Simulation summary

MEAM (force field) predicts that Fe₂Mn (Cmcm, No. 63) (biaxially strained by +2.4% in the (100) plane, cell otherwise fixed) (remark: without LO-TO splitting) has an ω_max(Γ) of 217 cm^-1.
PET-OMAD-S (machine-learned potential) predicts that CdCu₂SiSTe₂Se (Cm, No. 8) (strained +2.4% in shear between [100] and [010]) (remark: without LO-TO splitting) has an ω_max(Γ) of 428 cm^-1.
PBEsol predicts that SnAl₂Rh₂ (P3̄m1, No. 164) (remark: without LO-TO splitting) has an ω_max(Γ) of 337 cm^-1.
r2SCAN predicts that fluorite-type purple plague (biaxial ε_∥ = +2.4%, (001) plane) (remark: without LO-TO splitting) has an ω_max(Γ) of 285 cm^-1.
PBEsol gives Al₃Cu₂Rh (Cmmm, No. 65) (remark: without LO-TO splitting) an ω_max(Γ) of 340 cm^-1.
r2SCAN gives CdCaBr₂ (R3̄m, No. 166) (remark: without LO-TO splitting) an ω_max(Γ) of 236 cm^-1.
r2SCAN predicts that wurtzite MgTe (P63mc) (-1% uniaxial strain along [11-20]) (remark: without LO-TO splitting) has an ω_max(Γ) of 266 cm^-1.
r2SCAN gives Ga₃Sc₂N₅ (Imm2, No. 44) (remark: without LO-TO splitting) an ω_max(Γ) of 687 cm^-1.
AM05 gives CaBeSbH (P3m1) (remark: without LO-TO splitting) an ω_max(Γ) of 1482 cm^-1.
MACE-MPA-0 (machine-learned potential) gives ScLu₂Li₃Se₆ (P3̄1m, No. 162) (remark: without LO-TO splitting) an ω_max(Γ) of 295 cm^-1.
r2SCAN predicts that BeK₂GeTe₄ (I4̄, No. 82) (biaxial ε_∥ = +2%, (001) plane) (remark: without LO-TO splitting) has an ω_max(Γ) of 420 cm^-1.
LDA predicts that CsCl-type InRh (remark: without LO-TO splitting) has an ω_max(Γ) of 184 cm^-1.
HSE12s predicts that L12 Ni₃Mn (biaxial ε_∥ = -0.8%, (001) plane) (remark: without LO-TO splitting) has an ω_max(Γ) of 275 cm^-1.
r2SCAN gives Pt5GaP (P4/mmm) (-3% uniaxial strain along [110]) (remark: without LO-TO splitting) an ω_max(Γ) of 363 cm^-1.
PBEsol predicts that hexagonal vanadium disilicide (strained +2.25% in shear between [112̄0] and [11̄00]) (remark: without LO-TO splitting) has an ω_max(Γ) of 428 cm^-1.
PET-OMat-S (machine-learned potential) predicts that Al₄Pd₅Ag (P4/mmm, No. 123) (remark: without LO-TO splitting) has an ω_max(Γ) of 301 cm^-1.